Computed values

CuGa2LaPt4 (#166) by HSE06 hybrid DFT (remark: doubtful: it includes the strain energy of another functional's geometry) => formation energy -0.86 eV/atom
Ge2Pb4Se5Te (#12) by DFT-LDA (remark: doubtful: it includes the strain energy of another functional's geometry) => formation energy -0.42 eV/atom
Ca2LaRh (#63) by HSE06 hybrid DFT (remark: doubtful: it includes the strain energy of another functional's geometry) => formation energy -0.46 eV/atom
Ta2WS5Se (Cm) by PET-MAD-S 1.6 (machine-learned potential) (remark: doubtful: it includes the strain energy of another functional's geometry) => formation energy -1.09 eV/atom
Ge2PtTi6 (#189) by DFT-LDA (remark: doubtful: it includes the strain energy of another functional's geometry) => formation energy -0.65 eV/atom
IrMgP (#189) by r2SCAN meta-GGA => formation energy -0.71 eV/atom
PdZn5 (#65) by r2SCAN meta-GGA => formation energy -0.24 eV/atom
Au4In3Sb (Pmm2) by r2SCAN meta-GGA => formation energy -0.19 eV/atom
Mn2CuAs2O8 (P-1) by r2SCAN+rVV10 (remark: doubtful: it includes the strain energy of another functional's geometry) => formation energy -1.55 eV/atom
GeSc5Te4 (#87) by DFT (PBEsol) => formation energy -1.16 eV/atom
Fe4OsRu3Sn4Zr4 (#215) by r2SCAN meta-GGA => formation energy -0.28 eV/atom
In6Pd4Sr (#121) by mBEEF (remark: doubtful: it includes the strain energy of another functional's geometry) => formation energy -0.62 eV/atom